First-principles data

- CsNaH₂ (cesium sodium hydride) [P3₁21]: HSE06 hybrid DFT calculated band gap 4.14 eV
- RbTl3PbTe3 [C2/m]: HSE06 hybrid DFT calculated band gap 1.04 eV
- K₂AgBi intermetallic [Cmcm], start: HSE06: GW (G0W0@HSE06) calculated band gap 1.81 eV
- Ba₂LaTaO₆ (barium lanthanum tantalum oxide) [Cmc2₁]: HSE06 hybrid DFT calculated band gap 4.64 eV
- UO₂Cl [Pmma]: r2SCAN+rVV10 calculated band gap 1.01 eV
- Rb₂MnGeCl₆ [Fm-3m]: HSE06 hybrid DFT calculated band gap 3.59 eV
- Lu₄Ir₇Ge₆ (lutetium iridium germanide) [Im-3m]: DFT (PBE) calculated band gap 0.00 eV
- CaH(BH₄) [Pmn2₁]: HSE06 hybrid DFT calculated band gap 4.84 eV